DFT results

polar o-ZrO2 co-doped on the cation sublattice with In (12.5%) and Nb (12.5%), zero external stress, random alloy modelled by one Zr24In4Nb4O64 SQS | r²SCAN+rVV10 | ECN of In 6.5 | average bond length lav of In 2.194 angstrom | ECN of Zr 6.7 | average bond length lav of Zr 2.143 angstrom | ECN of Nb 6.3 | average bond length lav of Nb 2.036 angstrom
antipolar orthorhombic (Pbca) HfO2 with In on 12.5% of the cation sites and Nb on 12.5% of the cation sites, stress-free, one quasi-random Hf24In4Nb4O64 cell | r²SCAN+rVV10 | ECN of In 6.7 | average bond length lav of In 2.199 angstrom | ECN of Hf 6.8 | average bond length lav of Hf 2.132 angstrom | ECN of Nb 6.6 | average bond length lav of Nb 2.047 angstrom